Calculated properties

hafnium (Hf) (space group P63/mmc), carbon interstitial at the I2 intrinsic stacking fault on the (0001) plane by r2SCAN => nearest-neighbor distance of C at the most stable fault site 2.247 Å, shortest bond length of C in the bulk-like region away from the fault 2.24 Å, relaxation volume at a bulk-like site far from the fault plane 6.8 Å³